Computed values

Compound, Space group, Case, Functional, DOS near EF (about ±0.4 eV) [states/eV per atom]
Hf2Rh3, I4/mmm, -, rSCAN, 0.598
In4HgSeTeS, Pm, 2 + 2 superlattice, r2SCAN, 0.318
TaAg, Cmme, -, PBEsol, 0.681
ZnSbP, R3m, -, MS0, 0.291
Ni2Pd2Si, Cmmm, 3 + 3 superlattice, PBEsol, 0.793
Mg2Pt2AlGa, P-6m2, 1 + 1 superlattice, HSE06, 0.250
Zr4S5Se2Te, P3m1, -, vdW-DF-cx, 0.257
Zr2NbVC2N2, P2/m, 2 + 2 superlattice, r2SCAN, 0.395